In2Cu2O5 (Pna21) by DFT-HSE06 => E_form -1.22 eV per atom
LuBi3O6 (C222) by r2SCAN+U => E_form -1.88 eV per atom
Sc6B6N2HF (R3m) by DFT-r2SCAN => E_form -1.45 eV per atom
YLaSe3 (Fddd) by r2SCAN+rVV10 => E_form -2.19 eV per atom
ZnCu2SiTe4 (I-4) by r2SCAN+rVV10 => E_form -0.21 eV per atom
Ru3Hf5 (P4/mmm) by DFT-r2SCAN => E_form -0.60 eV per atom
MoCd8Hg2CuTe8Se4 (Cm) by r2SCANh => E_form -0.45 eV per atom
Y3Ni2CuSi5Se (Pmmn) by DFT-r2SCAN => E_form -0.93 eV per atom
Zn3HgO4 (Pmn21) by DFT-HSE06 => E_form -1.17 eV per atom
Ga3RbO5 (Pna21) by DFT-r2SCAN => E_form -2.02 eV per atom
TeO3 (Fd-3m) by r2SCAN+rVV10 => E_form -0.98 eV per atom; vs experiment: TeO3 (R-3c): formation enthalpy -348 kJ/mol (298 K)
Ta4Ir4Sr4Ba3KO24 (P-42m) by DFT-r2SCAN => E_form -2.60 eV per atom
HfSc2O5 (Cmcm) by DFT-r2SCAN => E_form -3.82 eV per atom
CsAuSn15Te15 (P1) by r2SCAN+rVV10 => E_form -0.29 eV per atom
Hf3Th2GaN3 (Cmcm) by DFT-r2SCAN => E_form -1.37 eV per atom
Al3GaO6 (R-3c) by PBE0 => E_form -2.85 eV per atom
Th2N2Te (I4/mmm) by DFT-r2SCAN => E_form -2.08 eV per atom
W3MoC4 (P-6m2) by DFT-r2SCAN => E_form -0.17 eV per atom
Ti10Ge5N18 (Cm) by DFT-r2SCAN => E_form -1.20 eV per atom
HfCuCsTeS2 (Cmcm) by r2SCAN+rVV10 => E_form -1.27 eV per atom
LaNaSiO4 (Pnma) by DFT-HSE06 => E_form -3.03 eV per atom
NaGdCd10O8S4 (P1) by DFT-r2SCAN => E_form -1.25 eV per atom
Mg3Pt4Ag2Ga2Bi (I4/mmm) by DFT-r2SCAN => E_form -0.54 eV per atom
Bi5TlB10O24 (P-1) by HSE06+D3 => E_form -2.02 eV per atom
Zn2Ga2S5 (C2) by r2SCAN+rVV10 => E_form -0.89 eV per atom
V3Ca3Sr2O13 (P-1) by r2SCAN+rVV10 => E_form -3.10 eV per atom
TiCu2O3 (C2/m) by DFT-r2SCAN => E_form -1.84 eV per atom
Ti3Cu3O8 (P4332) by DFT-r2SCAN => E_form -2.28 eV per atom
Ni7O8 (Fm-3m) by DFT-HSE06 => E_form -1.37 eV per atom
Ru4Hf3Si (P4/mmm) by DFT-r2SCAN => E_form -0.80 eV per atom
Ti3C2N (Immm) by DFT-r2SCAN => E_form -1.34 eV per atom
Y3BO6 (Pnma) by DFT-r2SCAN => E_form -3.53 eV per atom